Computed values

When HfTiSe4 (P2/m) (-2% biaxial strain in the (100) plane) is calculated with HSE06+D3(BJ), the density of states within about 0.2 eV of the Fermi level is 0.071 states/eV per atom, the energy relative to the unstrained cell is 9.067 meV/atom and the mean in-plane stress, positive in tension is -3.265 GPa.
When CaInMnF$_{6}$ (P312) is calculated with GGA-PBEsol (remark: doubtful), the density of states within about 0.2 eV of the Fermi level is 0.431 states/eV per atom.
We ran SCAN on AlB$_{2}$ (P6/mmm) (uniaxially strained by -1.2% along [11$\bar{2}$0]) and found that its density of states within about 0.2 eV of the Fermi level is 0.122 states/eV per atom, its energy relative to the unstrained cell is 2.510 meV/atom and its uniaxial stress, positive in tension is -7.107 GPa.
When Pb2GeSn (P3m1) (-2.4% biaxial strain in the (0001) plane) is calculated with HSE06, the density of states within about 0.2 eV of the Fermi level is 0.114 states/eV per atom, the energy relative to the unstrained cell is 11.37 meV/atom and the mean in-plane stress, positive in tension is -2.254 GPa.
When ScAu$_{5}$ (F$\bar{4}$3m) (cell parameters taken from YAu$_{5}$) is calculated with AM05+U, the density of states within about 0.2 eV of the Fermi level is 0.588 states/eV per atom.
When BaAuInGe2 (I4mm) (on the lattice of BaAuAlGe2) is calculated with r2SCAN+SOC, the density of states within about 0.2 eV of the Fermi level is 0.318 states/eV per atom.
We ran GGA-PBEsol on Ta4NiCo (I422) (+0.5% uniaxial strain along [001]) and found that its density of states within about 0.2 eV of the Fermi level is 0.939 states/eV per atom, its energy relative to the unstrained cell is 0.397 meV/atom and its uniaxial stress, positive in tension is 1.615 GPa.
We ran HSE06 on TaN (P$\bar{6}$2m) (external pressure of 8 GPa) and found that its density of states within about 0.2 eV of the Fermi level is 0.065 states/eV per atom.
We ran GGA-PBEsol on Zr$_{2}$HfN (P6$_{3}$/mmc) (cell parameters taken from Zr$_{2}$TiN) and found that its density of states within about 0.2 eV of the Fermi level is 0.853 states/eV per atom.
We ran HSE06 on VNi (P2$_{1}$/m) and found that its density of states within about 0.2 eV of the Fermi level is 0.787 states/eV per atom, its mean Fermi velocity is 3.734 10⁵ m/s, its shear modulus (Hill average) is 92.07 GPa, its Young's modulus (Hill average) is 243.3 GPa, its Poisson's ratio (Hill average) is 0.321 and its longitudinal speed of sound in a polycrystal is 6.654 km/s.
We ran r2SCAN+SOC on Hf$_{2}$NbAlC$_{4}$ (Pmmm) (cell parameters taken from Hf$_{2}$ZrAlC$_{4}$) and found that its density of states within about 0.2 eV of the Fermi level is 0.128 states/eV per atom.
We ran MS-PBEl on Sn$_{2}$Si$_{2}$CGe$_{3}$ (Amm2) (external pressure of 2 GPa) and found that its density of states within about 0.2 eV of the Fermi level is 0.121 states/eV per atom.
We ran revTPSS on AuPd (P-6m2) and found that its density of states within about 0.2 eV of the Fermi level is 0.625 states/eV per atom and its mean Fermi velocity is 5.172 10⁵ m/s.
We ran GGA-PBEsol on Ta3CuZn2 (P4/mmm) and found that its density of states within about 0.2 eV of the Fermi level is 0.548 states/eV per atom, its shear modulus (Hill average) is 75.63 GPa, its Young's modulus (Hill average) is 199.2 GPa, its elastic constant C11 is 284.7 GPa, its elastic constant C12 is 135.2 GPa and its elastic constant C13 is 139.2 GPa.
When Ti$_{3}$Au (P4/mmm) (biaxially strained by +2% in the (001) plane, cell otherwise fixed) is calculated with BEEF-vdW, the density of states within about 0.2 eV of the Fermi level is 1.079 states/eV per atom, the mean Fermi velocity is 2.026 10⁵ m/s, the energy relative to the unstrained cell is 8.905 meV/atom and the mean in-plane stress, positive in tension is 4.559 GPa.
We ran r²SCAN on CuAg$_{2}$SnSe$_{4}$ (I$\bar{4}$) and found that its density of states within about 0.2 eV of the Fermi level is 0.625 states/eV per atom.
When PtB (P-3m1) is calculated with MS0, the density of states within about 0.2 eV of the Fermi level is 0.087 states/eV per atom.
When HfNiZn$_{2}$ (F$\bar{4}$3m) is calculated with GGA-PBEsol, the density of states within about 0.2 eV of the Fermi level is 0.426 states/eV per atom, the mean Fermi velocity is 3.983 10⁵ m/s, the shear modulus (Hill average) is 42.19 GPa, the Young's modulus (Hill average) is 115.4 GPa, the elastic constant C11 is 170.2 GPa and the elastic constant C12 is 132.3 GPa.
When Ti$_{2}$MoS$_{5}$Se (Cm) is calculated with SCAN+rVV10, the density of states within about 0.2 eV of the Fermi level is 0.430 states/eV per atom.
When PrRhSi (P4/nmm) is calculated with HSE06, the density of states within about 0.2 eV of the Fermi level is 0.466 states/eV per atom, the spin polarisation near the Fermi level is 70.97 % and the largest spin moment on one atom is 2.080 μB.
When FeCuP (P4/nmm) is calculated with r²SCAN, the density of states within about 0.2 eV of the Fermi level is 0.448 states/eV per atom.
We ran HSE06 on Ir4GeSi (P4/mmm) (on the lattice of Ni4GeSi) and found that its density of states within about 0.2 eV of the Fermi level is 0.435 states/eV per atom.
We ran AM05 on SrAlO3 (Pm-3m) (+4.5% shear strain between [110] and [001]) and found that its density of states within about 0.2 eV of the Fermi level is 0.729 states/eV per atom, its energy relative to the unstrained cell is 4.729 meV/atom and its shear stress is 3.262 GPa.
When Y$_{5}$SbAs$_{4}$ (Immm) is calculated with rev-vdW-DF2, the density of states within about 0.2 eV of the Fermi level is 0.124 states/eV per atom.
When AgCu$_{3}$In$_{2}$ (P3m1) is calculated with HSE06, the density of states within about 0.2 eV of the Fermi level is 0.238 states/eV per atom.
When BaCuGaGe2 (I-4m2) is calculated with optPBE-vdW, the density of states within about 0.2 eV of the Fermi level is 0.307 states/eV per atom.
We ran HISS on Ta$_{4}$GaSi (I422) and found that its density of states within about 0.2 eV of the Fermi level is 0.377 states/eV per atom.
We ran HSE06 on HfFe4Au (F-43m) and found that its density of states within about 0.2 eV of the Fermi level is 0.505 states/eV per atom, its spin polarisation near the Fermi level is -10.85 % and its largest spin moment on one atom is 2.996 μB.
We ran rev-vdW-DF2 on CuSc$_{2}$InN (P4/mmm) and found that its density of states within about 0.2 eV of the Fermi level is 0.490 states/eV per atom.
When RhPd (P-6m2) (on the lattice of PtPd) is calculated with PBEsol+SOC, the density of states within about 0.2 eV of the Fermi level is 2.041 states/eV per atom, the largest spin moment on one atom is 0.422 μB and the largest orbital moment on one atom, in size is 0.027 μB.
We ran r²SCAN on HfIr2Si2 (I4/mmm) and found that its density of states within about 0.2 eV of the Fermi level is 0.294 states/eV per atom.
We ran WC on Nb2PtAl3 (Cmmm) (+1% biaxial strain in the (001) plane) and found that its density of states within about 0.2 eV of the Fermi level is 0.396 states/eV per atom.